DFT results

Rh3In5GaTe (Fmm2), (100) surface | DFT-r2SCAN | work function: 4.3 eV
In2Al2C (R-3m), (0001) surface | DFT-r2SCAN | work function: 4.4 eV
Na<sub>5</sub>Bi<sub>6</sub>Te<sub>12</sub> (No. 166), (0001) surface | r2SCAN+rVV10 | work function: 5.8 eV
Ni3Rh2 (Immm), (001) surface | DFT-r2SCAN | work function: 4.6 eV
Y4Pt9Al24 (C2/m), (13-1) surface | DFT-r2SCAN | work function: 3.7 eV
CsRuIr2As3 (P21/m), (100) surface | DFT-r2SCAN | work function: 3.0 eV
ThMn2Pt3Sb3 (Imm2), (100) surface | DFT-r2SCAN | work function: 4.0 eV
Fe2Pt3Al (P2/m), (001) surface | DFT-r2SCAN | work function: 4.8 eV
Hf<sub>5</sub>Pd<sub>3</sub> (No. 193), (21-30) surface | DFT-r2SCAN | work function: 4.0 eV
La<sub>2</sub>Ta<sub>2</sub>C<sub>3</sub> (No. 12), (10-1) surface | DFT-r2SCAN | work function: 3.5 eV
Zr<sub>2</sub>VMnGe<sub>2</sub> (No. 115), (001) surface | DFT-r2SCAN | work function: 3.2 eV
Ru2Ir2Si3P (P21/c), (100) surface | DFT-r2SCAN | work function: 4.8 eV
CaAl<sub>3</sub> (No. 194), (30-31) surface | DFT-r2SCAN | work function: 3.3 eV
Ni<sub>5</sub>AlP (No. 123), (112) surface, treated as non-magnetic | DFT-r2SCAN | work function: 5.0 eV
NbGe2 (P6222), (11-21) surface | r2SCAN+rVV10 | work function: 4.4 eV
In3GeO6 (Cmc21), (130) surface | DFT-r2SCAN | work function: 5.5 eV
YPtGe (No. 62), (101) surface | DFT-r2SCAN | work function: 3.1 eV
RuIr<sub>2</sub>Zn<sub>9</sub> (No. 194), (10-10) surface | DFT-r2SCAN | work function: 4.5 eV
ScTaN<sub>2</sub> (No. 194), (10-10) surface | DFT-r2SCAN | work function: 3.4 eV
Ni5BeGe3 (P63/mcm), (10-10) surface, no spin | DFT-r2SCAN | work function: 4.9 eV
fluorite-type CoSi<sub>2</sub> (No. 225), (110) surface, treated as non-magnetic | DFT-PBEsol | work function: 5.0 eV [expt.: CoSi2 (Fm-3m): work function 4.55 eV (polycrystal)]
Sc<sub>7</sub>O<sub>3</sub>N<sub>4</sub> (No. 166), (01-18) surface | DFT-r2SCAN | work function: 2.4 eV
V2TcFe (Fm-3m), (311) surface | DFT-r2SCAN | work function: 3.9 eV
Sc<sub>2</sub>C<sub>3</sub> (No. 139), (211) surface | DFT-r2SCAN | work function: 2.5 eV